With HSE06, we obtain for the (1 0 0) facet of orthorhombic Si$_{2}$CSn (Fmm2) (9.2 Å slab) a calculated smallest direct gap of 1.202 eV.
Calculations on the (0 0 1) facet of orthorhombic ordered Cs$_{0.2}$Rb$_{0.8}$Br (Immm) (12.2 Å slab) with r2SCAN yield a calculated smallest direct gap of 4.422 eV.
Calculations on the (1 1 0) facet of tetragonal InRu$_{2}$Y$_{3}$ (P4/mmm) (9.7 Å slab) with EV93 yield a calculated band gap of 0.00 eV.
Calculations on the Sr$_{\mathrm{Cs}}$ defect in cubic NiKCs$_{2}$F$_{6}$ (Fm-3m) (1 of 8 replaced) with HSEsol yield a density of states within about 0.4 eV of the Fermi level of 0.070 states/eV per atom, a spin polarisation near the Fermi level of -100 %, a net spin moment of the cell of 7 μB and a largest spin moment on one atom of 2.077 μB.
Calculations on SnZn3S4 (P-43m) with HISS+SOC yield a calculated band gap of 1.37 eV.
With PBEsol, we obtain for Te substituting for I in a sheet of Ca2MnI6 (1 in 24) (remark: doubtful) an ionization energy of 5.70 eV.
Calculations on tetragonal Ni$_{2}$PdPtSi$_{2}$ (P4mm) with PBEsol yield a volume of 12.5 Å³ per atom.
Calculations on the (1 1 0) facet of tetragonal NiIr$_{4}$Y$_{5}$ (P4/mmm) (4.7 Å slab) with BLYP yield a work function of 2.39 eV.
With HSE06, we obtain for the (0 1 0) facet of monoclinic AgCoLa$_{2}$ (P2$_{1}$/m) (4.5 Å slab) (remark: doubtful) a density of states within about 0.2 eV of the Fermi level of 0.419 states/eV per atom.
With LDA, we obtain for the (11-20) facet of rhombohedral CuNiBa$_{2}$ (R3m) (4.3 Å slab) (remark: doubtful: it includes the strain energy of another functional's geometry) a surface energy of 0.84 J/m².
Calculations on the V$_{\mathrm{Cd}}$ (q = 0) defect (site 1 of 2) in monoclinic Zn$_{3}$Cd$_{2}$MgTe$_{6}$ (Cm) (supercell of 36 atoms) with PBEsol (remark: doubtful) yield a net spin moment of the cell of 0.419 μB and a largest spin moment on one atom of 0.060 μB.
Calculations on the (1 0 1) facet of tetragonal HgAg$_{2}$I$_{4}$ (I-42m) (22.6 Å slab) with HSE06 yield a mean distance to the nearest neighbour of 2.813 Å, a distance between the film's outermost nuclei of 22.20 Å and a shortest distance between two atoms of 2.755 Å.
Calculations on MgPd3O6 (Cmmm) with r2SCAN yield a lattice constant a of 7.089 Å, a lattice constant b of 9.878 Å and a lattice constant c of 3.130 Å.
Calculations on the (100) surface of Mg3ZnO4 (Imm2) (5.2 Å film) with HSE06 yield a mean distance to the nearest neighbour of 1.964 Å, a distance between the film's outermost nuclei of 3.531 Å and a shortest distance between two atoms of 1.935 Å.
With r²SCAN+SOC, we obtain for the V$_{\mathrm{Ag}}$ (q = 0) defect in trigonal Ag$_{3}$Pt$_{2}$Sc$_{3}$ (P31m) (supercell of 24 atoms) a density of states within about 0.4 eV of the Fermi level of 0.590 states/eV per atom.
Calculations on the (100) surface of KNa2P (Pmmn) (4.9 Å film) with HSE06 yield a mean distance to the nearest neighbour of 2.855 Å, a distance between the film's outermost nuclei of 2.732 Å and a shortest distance between two atoms of 2.762 Å.
Calculations on monoclinic ordered Ti$_{4}$Al$_{1.5}$Ga$_{1.5}$ (C2/m) with r2SCAN yield a mean distance from Al to its 12 nearest neighbours of 2.762 Å and a mean distance from Ga to its 12 nearest neighbours of 2.763 Å.
Calculations on the Ca$_{\mathrm{Sb}}$ defect (6-fold site) in rhombohedral Sb$_{4}$Te$_{3}$ (R-3m) (1 of 16 replaced) with r2SCAN yield a lattice constant a of 4.312 Å, a mean distance from the doped site to its 6 nearest neighbours of 3.138 Å and a change in volume per atom of -0.300 %.
With PBEsol, we obtain for trigonal AlSiO$_{3}$ (P-31m) a volume of 10.8 Å³ per atom.
With SOGGA, we obtain for Nb substituting for Al in NiAs-type AlP (P63/mmc) (1 in 24) a density of states within about 0.4 eV of the Fermi level of 0.235 states/eV per atom.
Calculations on trigonal Ti$_{6}$N (P-31m) with r2SCAN yield a density of states within about 0.4 eV of the Fermi level of 0.823 states/eV per atom.
With r2SCAN, we obtain for the Ga$_{\mathrm{Si}}$ defect in tetragonal AlPdCaSi$_{2}$ (I-4m2) (1 of 18 replaced) a density of states within about 0.4 eV of the Fermi level of 0.201 states/eV per atom.
Calculations on triclinic ordered Mg$_{0.25}$Cd$_{0.375}$Hg$_{0.375}$Se$_{0.25}$Te$_{0.75}$ (P1) with GAM (remark: doubtful: it includes the strain energy of another functional's geometry) yield an energy of mixing from MgCd3SeTe3 and MgHg3SeTe3 in the Cm structure of 1.397 meV/atom.
Calculations on the (0 0 1) facet of tetragonal NiSe (P4$_{2}$/mnm) (10.7 Å slab) with PBEsol yield a density of states within about 0.2 eV of the Fermi level of 0.817 states/eV per atom.